DFT results

Formula  Space group  System  Method  N(E) within ~0.2 eV of E_F [states/eV per atom]  Energy difference ΔE with respect to the unstrained lattice [meV atom⁻¹]  Uniaxial tensile stress (negative in compression) [GPa]
Co1 Sn2  I4/mcm  -3% uniaxial strain along [110]  DFT (LDA)  0.522  9.996  -6.014